Crystal  Symmetry  System  Functional  Remark  Result  lab value
Ca2Pt3O8  R-3m  -  DFT (r2SCAN)  -  shear modulus μ 47 GPa; Young modulus 126 GPa  -
TiTa2Fe8Al  P3m1  (0001) surface  DFT (r2SCAN)  -  E_surf 2.34 J m⁻²  -
CaC₂  I4/mmm  -  diffusion Monte Carlo on cohesion (with LDA's fixed nodes)  -  cohesive energy E_coh from diffusion quantum Monte Carlo 5.86 eV/atom  -
BaCa₂Ti₂H₁₄  I4/mmm  -  DFT (r2SCAN)  -  bulk modulus 59 GPa  -
Ge₂Se₃  R3̄m  -  r2SCAN+rVV10  -  shear modulus μ 13 GPa; Young modulus 34 GPa  Ge2Se3 (amorphous): shear modulus 8.86 GPa (glass, listed for glass transition range)
Mn₂AlB₂ MAB phase  -  without spin polarization  DFT (r2SCAN)  -  formation enthalpy -0.34 eV/atom  -
Mn₄Al₅  C2/m  (113̄) facet  DFT (r2SCAN)  -  work function 4.49 eV  -
CaGeN₂  I4̄2d  -  DFT (r2SCAN)  -  formation enthalpy -0.80 eV/atom  -
LaNi2Al5  Immm  -  DFT (r2SCAN)  -  average volume per atom 17.0 Å³ per atom  -
MnFe2Co3  P4/mmm  -  DFT (r2SCAN)  -  magnetic moment per atom 2.33 Bohr magnetons per atom  -
Mn₂ZnN  Cmcm  (010) facet  DFT (r2SCAN)  -  work function 4.20 eV  -
tetragonal CuRh₂O₄  -  -  DFT (r2SCAN)  -  D_calc 7.27 g/cc; decomposition energy (negative if stable) 19 meV atom⁻¹; cohesion energy 4.59 eV/atom; density of states at the Fermi level 0.33 per eV per atom  -
CrB-type ScGa  -  -  DFT (r2SCAN)  the magnetic order is undecided  maximum magnetic moment on an individual atom 0.10 μ_B; magnetic polarization J 0.05 T; modulus of the electron spin polarization P(E_F) 23 %; energetic preference for ferromagnetism over the lowest-lying alternative ordering 2 meV per magnetic atom  -
Al₂Se₃  Cc  -  DFT (r2SCAN)  -  shear modulus μ 23 GPa; Young modulus 56 GPa  -
BaMg2P2  P-3m1  -  derived from diffusion Monte Carlo on cohesion (with LDA's fixed nodes) and from the RPA on formation and cohesion (on r2SCAN's orbitals)  -  cohesive energy missed by the RPA 0.07 eV/atom  -
FeCoSi  Pnma  -  DFT (r2SCAN)  -  D_calc 7.17 g/cc; decomposition energy (negative if stable) 128 meV atom⁻¹; cohesion energy 4.95 eV/atom; density of states at the Fermi level 0.64 per eV per atom  -